We ran r2SCAN meta-GGA on the (001) surface of La2GaN3 in C2/c (11.9 Å film) and found that its specific surface energy is 1.4 J/m2.

We ran HISS+SOC on a (001)-oriented surface of InSnI3 in C2/m (film thickness 11.6 Å) (remark: doubtful: it includes the strain energy of another functional's geometry) and found that its specific surface energy is 0.0 J/m2.

When a (11-20)-oriented surface of PdSe in R3m (film thickness 15.9 Å) is calculated with PET-MAD-S 1.6 (machine-learned potential), the specific surface energy is 0.4 J/m2.

We ran PET-MAD-S 1.6 (machine-learned potential) on the (010) surface of ZnP2 in Pna21 (10.2 Å film) and found that its specific surface energy is 1.3 J/m2.

When a (11-20)-oriented surface of CaPdCuZn in R3m (film thickness 6.4 Å) is calculated with r2SCAN meta-GGA, the specific surface energy is 1.1 J/m2.

We ran r²SCAN+SOC on a (0001)-oriented surface of CsNa2Bi in P-3m1 (film thickness 11.4 Å) (remark: doubtful: it includes the strain energy of another functional's geometry) and found that its specific surface energy is 0.0 J/m2.

We ran r²SCAN+D3(BJ) on the (110) surface of Mg2ZrTi in P4mm (4.2 Å film) and found that its specific surface energy is 1.5 J/m2.

When a (11-20)-oriented surface of CaAuP in P63/mmc (film thickness 4.2 Å) is calculated with GGA-PBEsol, the specific surface energy is 1.0 J/m2.